Crystal; Space group; System; Method; Remark; Result
Sc₆InAlN₈; Pmmm; -; PBE; -; "lattice parameter along the a axis 3.183 Å; lattice parameter b 6.340 Å; cell parameter along the c axis 9.036 Å"
HfO₂; -; thin film exposing the (100) face, approximately 10 Å thick, with S on the outermost O sites; PBEsol; -; "avg. NN distance r_NN 2.090 Å; separation of the outermost nuclei along the surface normal 10.88 Å; distance from a substituted site to the nearest host atom in the film 2.398 Å"
BiSbSe₃; -; point defect P_Se (next to 3 Sb) in a sheet, substitution level 1/21; BLYP+D3; doubtful; "net magnetic moment of the simulation cell (spin only) 0.498 Bohr magnetons; largest atomic spin magnetic moment 0.085 Bohr magnetons"
Sn₃PtS₈; R3̄m; -; PBE; doubtful: it includes the strain energy of another functional's geometry; formation energy from the elements -0.39 eV atom⁻¹
InGaAl2O6; Cm; neutral In-on-Al antisite (site 1 of 2), 30-atom cell; PBEsol; -; "calculated largest eigenvalue gap in the neighborhood of the Fermi level 2.585 eV; calculated electronic gap between occupied and empty levels 2.585 eV"
SnCuO₂; P4mm; free-standing 2D crystal, 4-layer; PBE+D3(BJ); doubtful; D(E) averaged from about 0.2 eV below to about 0.2 eV above E_F 0.386 states/eV per atom
CSi₃; P3m1; point defect Cᵢ⁰, 36-atom supercell; r2SCAN; -; maximum change in position of a host atom 1.188 Å
WSSe; R3m; sheet, 3 layers; PBE+rVV10L; doubtful; VBM depth below vacuum 3.86 eV
wolframite-type MgWO4; P2/c; (001) surface, 7.5 Å film; PBE; -; EA 4.13 eV
Ge₂STe(010) surface; Cm; t_film = 8.1 Å; revPBE; -; EA 3.73 eV
Sc₃AlGa₄O₁₂; R3; -; SevenNet-l3i5 (machine-learned potential); -; formation energy from the elements -2.56 eV atom⁻¹
Mn(001) surface; P4₁32; t_film = 4.4 Å; MEAM (force field); -; γ_surf 1.56 J/m²